First-principles data

aluminium (Fm$\bar{3}$m, #225), atomic O_ads on the (111) face, O adsorbed in a threefold fcc hollow at the close-packed B step (triangular microfacet), coordinated to 2 Al in the terrace and 1 at the step base, one adsorbate every 8.5 Å along the step, unreconstructed stepped (332) with 13.1 Å wide terraces by PBEsol (remark: converged only to about 0.04 eV) → work function change relative to the clean surface -0.02 eV